Computed values

| compound | theory | remark | ΔE_dimerization per dimer (negative if bound) [eV] |
|---|---|---|---|
| gaseous GaF2(CH3) | ωB97M-V//r2SCAN+rVV10 | only r2SCAN+rVV10 has a lab check's verdict | -1.78 |
| gaseous InF2(NMe2) | HSE06-D3(BJ)//r2SCAN+rVV10 | only r2SCAN+rVV10 has a lab check's verdict | -2.56 |
| gaseous AlI3 | r2SCAN+rVV10 | - | -1.13 |